Task: estimate the PBEsol on r2SCAN+rVV10 geometries result for a free-standing (100) film of 6 cation layers cut from rutile (P42/mnm) TiO2 (in-plane lattice relaxed, with areas as cut, bare) (remark: not checked against measurements; these methods wrongly put other TiO2 phases below rutile).
Answer: energy relative to the bulk rutile (P42/mnm) phase 218.3 meV per cation